Simulation summary

SrCa₂YSe₄ in P2/m, neutral Y-on-Ca antisite (site 1 of 2), pure-element reservoirs, 32-atom supercell by DFT-HSE06 (remark: doubtful: it includes the strain energy of another functional's geometry) -> defect formation energy 0.6 eV
Mo4S2Se3Te3 in P1, I substituting for Te (site 2 of 3), 1 in 6 by r2SCAN+rVV10+SOC (remark: doubtful: it includes the strain energy of another functional's geometry) -> substitution energy 0.7 eV